First-principles data

| Compound | Case | Theory | Remark | Stable charge with the Fermi level at the VBM of InAs [e] | Stable charge with the Fermi level at the CBM of InAs [e] |
|---|---|---|---|---|---|
| substitutional In on the As site near the In-terminated InAs(001) surface covered with HfO₂ | 8.2 Å deep in InAs, measured from interface 1 (upper cation-terminated (001) face of InAs against HfO₂), 4 In neighbours | HSE | one site in one model; shallow levels aren't counted | 2 | 0.00 |